Computed values

According to transition-state theory on r2SCAN+rVV10, the reaction O-H* + MoCl5 → O-MoCl4* + HCl at a full inhibitor layer of butylphosphonic acid (bound by BuPO3H2 + OH* → PC4H10O3* + H2O; 3.4 per nm²), less one molecule per cell, on a-SiO2 (4.1 OH/nm²) (1.45 nm² periodic slab, gas held at 10 Pa) (remark: not checked against measurements; from a constrained structure, not a true saddle; one patch of a glass that a learned potential made; the separated products may be too high; the slab has a lower form; with estimated vibrations) has a log10(net TOF / s⁻¹) at 250 °C, without competing reactions of -5.6, a log10(net TOF / s⁻¹) at 400 °C, without competing reactions of -3.0 and a log10(net TOF / s⁻¹) at 550 °C, without competing reactions of -2.5.